Q: What does PBEsol ΔSCF on r²SCAN+rVV10 geometries give for a surface Ru atom (bonded to 6 Al and 4 Ru, and to O and C of the adsorbate; 0.1 Å above the adsorbate-free surface's top heavy atom; one of 4 alike) beside intact adsorbed Cr(CO)6 on pristine RuAl(110) (adsorbate coverage of 1.00 per nm²) (remark: its lab check passed, but had no case like this; at best metastable, as a reacted form is lower)?
A: The ΔBE(Ru 3d5/2) vs. the substrate peak is 0.31 eV.

Task: estimate the HSE06 result for an Al interstitial in diamond cubic silicon (charge +2, spin 1/2, about Td symmetry, nucleus: Si with 4 Si at 2.35 to 2.36 Å, 9.73 Å from the atom with the most spin, mean of 12 alike) (remark: the isotropic part lacks core polarization).
Answer: smallest-magnitude principal value of the ²⁹Si hyperfine tensor -2.09 MHz, ²⁹Si principal hyperfine coupling constant (intermediate in magnitude) -2.18 MHz and ²⁹Si HF tensor principal value A_ii (largest in magnitude) -2.95 MHz

Task: estimate the r²SCAN on r²SCAN+rVV10 geometries result for a V_Al–O_N defect pair at the 180° domain wall on the (11-20) plane of wurtzite AlN (IDB in the armchair configuration, complex in the -2 charge state occupying (0.333, 0.667, 0) and (0.333, 0.667, -0.5) of the nonpolar parent structure, one every 107 Å² of wall, wall moves with no bowing or kinks allowed) (remark: not checked against measurements).
Answer: activation energy for motion of an equal area of pristine domain wall 2.048 eV

Q: What does r²SCAN+rVV10 give for monoclinic (P21/c) ZrO2 with Ti on 37.5% of the cation sites (stress-free, one quasi-random Zr20Ti12O64 cell) (remark: not checked against measurements)?
A: The orientationally averaged ε_∞ is 5.49.

Q: What does ωB97M-V/SMD//B3LYP-D4 give for the Ga-O bond-breaking step in the aqueous H3PO4 etching of In, Ga, Zn or Sn oxide (e.g. IGZO or ITO, modeled by the Ga(OH)2(H2O)-OIn(OH)2(H2O) cluster) (3 added explicit waters, c(etchant) = 1 mol/L, via initial addition of the new group to the metal) (remark: this method missed its lab check; the metal has fewer neighbors than in many solids, so may react far more easily than its film; the metal may hold too few waters; ωB97M-V's barriers on metals are below measured ones; forms with a further bridge, which can be much lower, were left out)?
A: The electronic part (gas phase) of the Gibbs activation barrier at 25 °C is 64.9 kJ/mol, the implicit solvation contribution to the free energy barrier at 25 °C is -10.2 kJ/mol, the ΔZPVE term in ΔG‡ (25 °C) is -8.5 kJ/mol, the thermal enthalpy contribution to ΔG‡ at 25 °C is -1.4 kJ/mol and the −TΔS contribution to ΔG‡ at 25 °C is 3.2 kJ/mol.

Task: estimate the HISS result for oxygen vacancy with incorporated nitrogen near the interface between amorphous Al2O3 and the amorphous InGaZnO4 beneath it (a-Al2O3 side of interface 2, d = 0.4 Å) (remark: one site in one model; a metastable level in HSE06; includes a wider rearrangement of the stack; the same calculation in HSE06 missed its lab check).
Answer: trap energy E_T − E_V for the +3/+2 transition, with respect to the a-InGaZnO4 valence band 1.94 eV, trap energy E_T − E_V for the +2/+1 transition, with respect to the a-InGaZnO4 valence band 2.91 eV and trap energy E_T − E_V for the +1/0 transition, with respect to the a-InGaZnO4 valence band 2.54 eV

Q: What does r²SCAN-D4/SMD//B3LYP-D4 give for the cleavage of the W–O bond by aqueous OH⁻ in the WO2(OH)-OWO2OH cluster model of WO3 (hydrolysis reaction, 4 additional explicit waters, etchant concentration 1 mol/L) (remark: this method missed its lab check; the change with temperature is unreliable; the metal has fewer neighbors than in many solids, so may react far more easily than its film; the metal may hold too few waters; ωB97M-V's barriers on metals are below measured ones; forms with a further bridge, which can be much lower, were left out)?
A: The log10 of the reaction rate per bond in 1/s from the Eyring equation at 80 °C with 1 M etchant is 6.7.

Task: estimate the HSE06 on r²SCAN geometries result for an O atom (bonded to 2 In and 3 Zn; to 2 In and 2 Zn without the defect; 3.77 Å from the defect) at interstitial H (charge -1; as H on metal; nearest metals Zn at 1.5 Å, In at 2.0 Å, In at 3.3 Å, Zn at 3.6 Å and In at 3.7 Å) in amorphous In-Ga-Zn-O (In:Ga:Zn = 1:1:2) (remark: such values missed their lab check; a learned potential made the glass; usually not the lowest form at this charge; includes a lasting rearrangement of the glass).
Answer: electric quadrupole coupling constant C_Q of the O-17 nucleus 3.62 MHz

Q: What does PBEsol ΔSCF on HSE06 geometries give for an O atom (bonded to 1 Si at 1.59 Å and 1 Al at 1.78 Å with an angle of 132°; 2.7 Å from the defect's centre; 1.3 Å into the amorphous SiO2 from the interface) at an O vacancy (charge 0; 1.2 Å into the amorphous Al2O3 from the interface) in a stack of a-Al2O3/a-SiO2 stack (remark: atoms' shifts narrowly missed their lab check; one small model of the interface; includes this model's interface dipole)?
A: The O 1s core-level shift with respect to the mean binding energy in the interior of a-Al2O3 without the defect is -1.04 eV, the O 1s core-level shift in the initial-state approximation, relative to the average for atoms inside the amorphous Al2O3 in the absence of the defect is -0.99 eV and the final-state shift ΔE_FS(O 1s) vs. the mean line inside a-Al2O3 without the defect is -0.05 eV.

Q: What does PBE0-D3(BJ) give for gaseous SiMe3(SiCl3)?
A: The dipole moment is 3.16 D, the HOMO energy level is -7.87 eV, the calculated HOMO-LUMO separation is 7.48 eV, the zero-point vibrational energy is 308.0 kJ/mol, the standard entropy S° at 298 K is 474 J/(mol K) and the harmonic wavenumber of the strongest infrared band is 869 cm^-1.

Q: What does HSE06 on r²SCAN+rVV10 geometries give for substitutional Hf on the Ti site at the 180° domain wall lying in the (100) plane of tetragonal BaTiO3 (biaxially clamped to SrTiO3 along a and b, defect charge state 0, located at (0.5, 0.5, 0.5) of the paraelectric parent cell, periodic wall area 65 Å² per defect, wall moved without bending) (remark: not checked against measurements; may not be converged with the cell's length)?
A: The migration barrier for the domain-wall step through the defect, easier direction is 0.225 eV, the activation energy for the domain wall to step through the defect (harder direction) is 0.225 eV, the overall energy barrier for the domain wall to pass the defect, easier direction is 0.441 eV, the overall activation energy for the domain wall to cross the defect, harder direction is 0.441 eV and the activation energy for motion of an equal area of pristine domain wall is 0.413 eV.

Task: estimate the RPBE//r²SCAN+rVV10 result for the reaction Hf* + 4 F* + HCOOH(g) → Hf vacancy + HfF3(HCOO)(g) + HF(g) at a top Hf atom (originally bonded to 6 F) on HfF4 in amorphous form (surface area of 1.39 nm² per cell) (remark: r2SCAN+rVV10 missed its lab check on which materials etch; one site of one small amorphous model).
Answer: overall reaction energy, normalised to the number of atoms removed 1.12 eV

Task: estimate the RPBE//rev-vdW-DF2 result for CH2OH adsorbed on F-precovered Ir(111) with 3.9 F atoms per nm² (in-plane cell area 1.03 nm²) (remark: the same calculation in rev-vdW-DF2 missed its lab check on clean surfaces).
Answer: reaction energy to form it from the gases CH4, H2O and H2 1.12 eV and adsorption energy penalty vs. the clean surface (positive = weaker binding) -0.49 eV

Q: What does transition-state theory on optB88-vdW//r²SCAN+rVV10 give for dicarbonyl(methylcyclopentadienyl)(nitrosyl)molybdenum adsorbed on a full inhibitor layer of acetylacetone (enol) (bound by Hacac → C5H7O2* + ½ H2; 2.7 per nm²) on clean tungsten (110) surface (A = 1.48 nm² per cell) (remark: not checked against measurements; with estimated vibrations)?
A: The Arrhenius parameter E_a of molecular desorption at 250 °C is 0.59 eV, the lg(k_des/s⁻¹), molecular desorption, T = 150 °C is 10.9 and the lg(k_des/s⁻¹), molecular desorption, T = 250 °C is 12.2.

Q: What does HSE06 on r²SCAN geometries give for a Zn atom (bonded to 5 O; to 4 O without the defect; 2.15 Å from the defect) at an O vacancy (charge +2; the missing O was bonded to 2 In and 2 Zn; nearest metals Zn at 2.1 Å, In at 2.4 Å, In at 2.5 Å, Zn at 2.5 Å and In at 3.2 Å) in amorphous In-Ga-Zn-O (In:Ga:Zn = 3:1:2) (remark: such values missed their lab check; a learned potential made the glass)?
A: The ⁶⁷Zn NQCC (C_Q) is 13.8 MHz.

Q: What does r²SCAN+rVV10 give for the ligand transfer F* + SiCl3(CH3) → Cl* + SiFCl2(CH3), which hands Cl to the added Al atom (originally bonded to 5 F) on α-AlF3(01-12) with one added AlF3 unit (1.92 nm² cell) (remark: not checked against measurements)?
A: The energy of adsorption before the reaction step (negative if bound) is -0.82 eV, the reaction energy at infinite separation of both reactants and products is -0.21 eV, the reaction energy to the adsorbed products, referenced to the separated reactants, excluding desorption is -1.35 eV and the energy to desorb the gaseous product is 1.14 eV.

Task: estimate the RPBE//rev-vdW-DF2 result for the reaction Ti(N(CH3)2)3(Cp)* → Ti(cyclo[CCHCHCHCH])(N(CH3)2)3* + H* on Al-terminated γ-TiAl(110) (remark: may include the slab's own magnetism).
Answer: energy of the activated complex relative to the reactant in the gas phase 2.25 eV

Q: What does PBEsol give for w-Al0.67Sc0.33N:B with B at 16.7% of cation sites ((0001) film, biaxial strain ε = -1%, one quasi-random cation arrangement in an Al24Sc16B8N48 cell) (remark: the same calculation in r2SCAN+rVV10 missed its lab check)?
A: The k_t^2 is 14.6 %.

Q: What does r²SCAN+rVV10 give for ZrO2:Ge (Pca2₁, Ge on 6.25% of cation sites) (Zr30Ge2O64 SQS supercell, one configuration, matched to the polar phase's (001) plane at -3% biaxial strain, own lowest-energy orientation)?
A: The average Bader charge of Ge is 2.52 e, the average Bader charge of Zr is 2.69 e and the average Bader charge of O is -1.34 e.

Task: estimate the r²SCAN with semicore states result for a Ga atom (bonded to 4 O at 1.83 to 1.90 Å) in amorphous InGaZnO4 of low density (4.75 g/cm³) (defect-free, quenched sample 7) (remark: such values missed their lab check; a learned potential made the glass).
Answer: nuclear quadrupole coupling constant C_Q of ⁷¹Ga -19.9 MHz

Task: estimate the transition-state theory on r²SCAN+rVV10 result for the reaction AcOH → OAc* + H* (by O-H scission; AcOH = acetic acid) on hydroxylated monoclinic ZrO2(-111) with 4.5 bridging OH nm⁻² (supercell area 1.33 nm², p_gas = 10 Pa) (remark: this method missed its lab check on sticking probabilities; includes a rearrangement of the surface; no saddle was found; the product can fall back, so it assumes a further step that takes 1 s; with estimated vibrations).
Answer: log10(net TOF / s⁻¹) at 150 °C, without competing reactions 4.3, log10(net TOF / s⁻¹) at 250 °C, without competing reactions 1.4, log10(net TOF / s⁻¹) at 350 °C, without competing reactions -0.9 and log10(net TOF / s⁻¹) at 450 °C, without competing reactions -2.5

Q: What does r2SCAN give for an O atom (bonded to 1 In and 2 Zn at 1.97 to 2.05 Å) in amorphous In-Ga-Zn oxide (In:Ga:Zn = 1:1:4) (defect-free, quenched sample 1) (remark: such values missed their lab check; a learned potential made the glass)?
A: The electric quadrupole coupling constant C_Q of the O-17 nucleus is 6.10 MHz and the quadrupolar asymmetry is 0.62.

Task: estimate the DD-r²SCAN result for a pair made of Si-site B and a C-site vacancy in 4H-silicon carbide (C_h–Si_k site pair, total magnetization 1 μ_B (q = 0) and 0 μ_B (q = -1)).
Answer: configuration-coordinate difference ΔQ between the q = 0 and q = -1 equilibrium geometries 1.78 amu^½ Å and maximum atomic displacement between charge states 0 and -1 0.24 Å

Q: What does r²SCAN + SOC + Boltzmann transport with a constant mean free path give for In2IrLa [#63] (r2SCAN-relaxed structure, a < c < b) (remark: not checked against measurements)?
A: The transverse Lorentz-force magnetoresistance Δρ/ρ (mean over three axes, B × MFP = 100 T nm) is 1.7 %, the transverse Lorentz-force magnetoresistance Δρ/ρ (mean over three axes, B × MFP = 1000 T nm) is 43 %, the longitudinal orbital magnetoresistance Δρ/ρ at Bℓ = 100 T nm, averaged over three axes is 0.49 % and the longitudinal orbital magnetoresistance Δρ/ρ at Bℓ = 1000 T nm, averaged over three axes is 15 %.